Simulation summary

Crystal, Space group, Case, Method, Result
GaB₂As₃, P3m1, constrained to the GaB₂P₃ lattice, r2SCAN meta-GGA, ⟨dNN⟩ 2.040 Å; average distance from the As site to its first coordination shell 2.043 Å
Ti4TaMo3Al2, P4mm, -, MACE-MPA-0 (machine-learned potential), lowest optical phonon frequency at Γ (imaginary shown as negative) 46.72 cm⁻¹